{"formula": "alpha-cristobalite SiO₂ (101) surface carrying 4.9 × 10¹⁴ single silanols/cm²", "case": "band of the bend of OH bonded to Si (the 2nd highest in wavenumber of 4 such; one mode per cell) at the reacting site after the step O-H* + Si(nPr)(OMe)3 → O-Si(nPr)(OMe)2* + MeOH, lateral cell size 1.6 nm²", "xc": "GGA-PBEsol", "remark": "such values missed their lab check in r2SCAN+rVV10; the product may have lower forms", "wave number (harmonic) [cm^-1]": 1025}